compound; space group; system; theory; remark; result
Hf2VN3; P-3m1; Zr substituting for Hf (site 1 of 2), 8.33% Zr; PBEsol; -; average DOS within approximately ±0.4 eV of the Fermi level 0.481 states/eV per atom
γ-TaNO(100); -; 12.4 Å film; RPBE; -; valence band maximum below the vacuum level 6.8 eV
Li2NbBiO6(11-20); R-3; 7.8 Å film; HSE06@PBE; -; theoretical band gap 2.5 eV
TiB; Pnma; N substituting for B, 1 in 16; PET-MAD-S 1.6 (machine-learned potential); -; substitution energy -0.2 eV
ordered HfSe0.5Te1.5; P3m1; As substituting for Te (site 3 of 3), 1 in 12; rVV10; -; average DOS within approximately ±0.4 eV of the Fermi level 0.367 states/eV per atom
Ti2Ga(11-20); P63/mmc; 9.0 Å film; PBEsol; -; "nearest-neighbor distance averaged over all atoms 2.625 Å; distance between the top and bottom atomic planes of the slab 6.869 Å; separation of the closest pair of atoms 2.571 Å"
Hf2ReS3Se3; -; freestanding sheet; MACE-MPA-0 (machine-learned potential); doubtful: the cell and its end members may not have kept one structure; ΔE_mix vs. isostructural 2D HfSSe and 2D ReSSe -25.16 meV per atom
La3In4Ga; I4/mcm; -; PBEsol; -; "density 7.144 g/cm³; nearest-neighbor distance averaged over all atoms 3.031 Å; lattice parameter a 8.535 Å; unit cell dimension c 12.07 Å; average distance from Ga to its 6 nearest neighbors 3.139 Å"
InAlAsSb; R3m; neutral Al on the Sb site, 28-atom cell, from the pure elements; r²SCAN; doubtful: it includes the strain energy of another functional's geometry; ΔE_f 2.8 eV
ZnCd2Hg3S3Te3; Cm; (010) surface, 13.0 Å film; PBEsol; -; valence band maximum below the vacuum level 5.3 eV
Zr3Mn8Al; P3m1; -; PBE; -; "average DOS within approximately ±0.4 eV of the Fermi level 1.238 states/eV per atom; degree of spin polarisation around E_F 8.63 %; max. atomic spin moment m_s 1.355 Bohr magnetons"
Na4H3F; Pm-3m; -; r²SCAN+D3(BJ); -; "VRH shear modulus G 26.03 GPa; VRH Young's modulus 61.60 GPa; enthalpy of mixing ΔH_mix from the Fm-3m end members NaF and NaH 6.794 meV per atom; ν_H 0.183; polycrystalline longitudinal sound velocity 6.048 km/s; speed of sound (shear waves, polycrystal) 3.766 km/s"
SnGeSe4; I-4; Ga substituting for Sn, 1 in 5; MS2; -; "total spin magnetic moment of the cell 0.927 Bohr magnetons; max. atomic spin moment m_s 0.082 Bohr magnetons"
ordered InCl0.5I0.5; C2/m; -; PBE; doubtful; hole eff. mass (directional harmonic avg.) 0.266 m_0
ordered Si0.5Sn0.5(11-20); P63mc; 8.5 Å film, hydrogen-capped; PET-OMAD-S (machine-learned potential); -; surface energy referenced to the bulk and molecular H2 0.302 J/m^2
LaCuAl3; I4mm; (100) surface, 4.3 Å film; PET-MAD-S 1.6 (machine-learned potential); -; surface energy σ 1.3 J/m^2